Calculated properties

[DFT (PBE)] disilicon dinitride oxide (Si2N2O) [Cmc21, No. 36], (110) slab, film thickness 14.2 Å: valence band maximum below the vacuum level = 6.69 eV
[HSE06@PBE] Pb7S6Se [C2/m, No. 12], (110) slab, film thickness 8.3 Å: valence band maximum below the vacuum level = 5.13 eV